DFT results

HISS+SOC gives SrAg2S2 in P-3m1 an electron effective mass of 0.23 mₑ.

r²SCAN+D3(BJ)-ATM gives CsSrCO3F in P-6m2, #187 an electron effective mass of 0.53 mₑ.

WC predicts that Mg3CdO4 in P3m1 has an electron effective mass of 0.29 mₑ.

r2SCAN meta-GGA gives Ba2GaNbO6 in Fm-3m, #225 (remark: doubtful) an electron effective mass of 1.72 mₑ.